DFT results

* K2NaAu3C6 (C2/m): WC (remark: doubtful: it includes the strain energy of another functional's geometry) enthalpy of formation 0.29 eV per atom
* LaYRu₂Ge₂Si₄ (Amm2, orthorhombic): PBEsol enthalpy of formation -0.72 eV per atom
* Rb₂Li₂PbO₄ (C2/m, monoclinic): LDA (remark: doubtful: it includes the strain energy of another functional's geometry) enthalpy of formation -1.74 eV per atom
* KLiSe (P6̄m2, hexagonal): WC enthalpy of formation -1.23 eV per atom
* CsInS₂ (I4/mcm, tetragonal): AM05 enthalpy of formation -0.87 eV per atom
* Na₄BaP₂ (R3̄m, rhombohedral): HSE06 enthalpy of formation -0.59 eV per atom
* Ag2BaSrSb2 (P-4m2): SCAN+rVV10 enthalpy of formation -0.53 eV per atom
* HfZr₃N (Pm3̄m, cubic): LDA enthalpy of formation -0.90 eV per atom
* Be₄IrTl (F4̄3m, cubic): MS2 (remark: doubtful: it includes the strain energy of another functional's geometry) enthalpy of formation -0.02 eV per atom
* K₂CuCl (Cmcm, orthorhombic): PBEsol enthalpy of formation -0.76 eV per atom
* MgLuYAl (F-43m): r2SCAN enthalpy of formation -0.30 eV per atom
* calcium molybdate (CaMoO₄) (P2₁/c, monoclinic): r2SCAN+D3(BJ)-ATM enthalpy of formation -2.55 eV per atom; vs expt.: CaMoO4 (I41/a): formation enthalpy = -1541.4 kJ/mol (single crystal, 298 K)
* CdSnF₆ (P312, trigonal): r2SCAN enthalpy of formation -2.64 eV per atom
* PdAlO₂ (P6₃/mmc, hexagonal): r2SCAN enthalpy of formation -2.23 eV per atom
* TaIrRhAl (R3m): N12 enthalpy of formation -0.67 eV per atom
* Co4AlIn2Ge (Pmmm): r2SCAN+rVV10 enthalpy of formation 0.03 eV per atom
* Pb4CdS5 (I4/m): BLYP enthalpy of formation -0.57 eV per atom
* HfNb₃CN₃ (Pm3̄m, cubic): LDA enthalpy of formation -1.43 eV per atom
* Pb4SnS3Se2 (Imm2): PBEsol enthalpy of formation -0.52 eV per atom
* KNa₂YCl₆ (R3, rhombohedral): PET-OMAD-S (machine-learned potential) enthalpy of formation -2.08 eV per atom
* Cs₂PtF₄Cl₂ (I4/mmm, tetragonal): TPSS (remark: doubtful: it includes the strain energy of another functional's geometry) enthalpy of formation -1.85 eV per atom
* ordered In₀.₆Al₀.₄P₀.₄As₀.₆ (R3m, rhombohedral): r2SCAN enthalpy of formation -0.46 eV per atom
* Zr₃Ru₂NbN₆ (P3m1, trigonal): vdW-DF3-opt1 (remark: doubtful: it includes the strain energy of another functional's geometry) enthalpy of formation -1.16 eV per atom
* Mg₆BeSe₃Te₄ (R3m, rhombohedral): r2SCAN-L (remark: doubtful: it includes the strain energy of another functional's geometry) enthalpy of formation -1.05 eV per atom